DFT-r2SCAN predicts that the potassium gallium silicide KGaSi [P-6m2] (remark: without LO-TO splitting) has a maximum zone-center phonon frequency (no LO-TO splitting) of 380 cm⁻¹.

DFT (LDA) predicts that the titanium indium nitride Ti3InN [Pm-3m] (remark: without LO-TO splitting) has a maximum zone-center phonon frequency (no LO-TO splitting) of 625 cm⁻¹.

DFT-HSE06 predicts that the yttrium iron gallium carbide YFe2Ga2C [P4/mmm] (remark: without LO-TO splitting) has a maximum zone-center phonon frequency (no LO-TO splitting) of 555 cm⁻¹.

MACE-MPA-0 (machine-learned potential) gives LuY3Ag2 intermetallic [P4/mmm] (remark: without LO-TO splitting) a maximum zone-center phonon frequency (no LO-TO splitting) of 118 cm⁻¹.

rVV10 gives ReMoS3Te [P3m1] (at 6 GPa) (remark: without LO-TO splitting) a maximum zone-center phonon frequency (no LO-TO splitting) of 443 cm⁻¹.

DFT-PBEsol gives Ti2SiO [R3m] (remark: without LO-TO splitting) a maximum zone-center phonon frequency (no LO-TO splitting) of 510 cm⁻¹.

DFT-r2SCAN gives Nb2Pd2LiAg intermetallic [Amm2] (remark: without LO-TO splitting) a maximum zone-center phonon frequency (no LO-TO splitting) of 429 cm⁻¹.

DFT-r2SCAN gives Ra4S3O [C2/m] (remark: without LO-TO splitting) a maximum zone-center phonon frequency (no LO-TO splitting) of 270 cm⁻¹.